Computed values

We ran PBEsol+D3(BJ) on the (112̄0) facet of AlBN₂ [R3m] (thickness t = 4.3 Å) and found that its ionization potential (IP) is 4.82 eV.

We ran WC on the (001) facet of moganite (O₂Si) (thickness t = 3.4 Å) and found that its ionization potential (IP) is 8.49 eV. When O2Si (amorphous) is measured, the ionisation energy is 9.4 eV.

We ran DFT (r2SCAN) on the (100) facet of O₄TiV [I4̄m2] (thickness t = 5.6 Å) (remark: doubtful) and found that its ionization potential (IP) is 5.06 eV.

When a sheet of 1T-HfS2 [P-3m1] (1 layer) is calculated with HSE06@PBE, the ionization potential (IP) is 6.90 eV.